DFT results

1. tetragonal YAg3OCl4 (P4/nmm): Meep, on r²SCAN with the gap of HSE06 WGP extinction ratio at 193 nm 29.1 dB, wire-grid transmittance T at λ = 193 nm 28 %
2. rhombohedral K7Pd6Se12I (R3m), temperature: 300: Boltzmann equation in r²SCAN average κL at 300 K (BTE, r2SCAN) 0.58 W/m·K, lattice thermal conductivity along the least conductive direction at 300 K (BTE, r2SCAN) 0.56 W/m·K, lattice thermal conductivity anisotropy ratio κ_max/κ_min at 300 K (BTE, r2SCAN) 1.05, mean relative phonon linewidth at 300 K (r2SCAN) 3.8 %, wave-like tunneling fraction of the lattice thermal conductivity at 300 K calculated with r2SCAN 28 %
3. cubic BaPd3Hf4O12(411) (Im-3): r²SCAN+rVV10 (remark: may be polar) surface energy per unit area 1.74 J/m2
4. orthorhombic ZnAlSbTe (Pca2_1): DFT (r2SCAN) theoretical direct gap Eg^dir 1.68 eV